Simulation summary

1. amorphous InGaZnO4 (cooled at 270 K/ps), O atom (bonded to 2 In and 2 Zn at 1.97 to 2.35 Å), defect-free, quenched sample 4: LAK on r2SCAN geometries (remark: such values missed their lab check; a learned potential made the glass) C_Q(¹⁷O) 2.66 MHz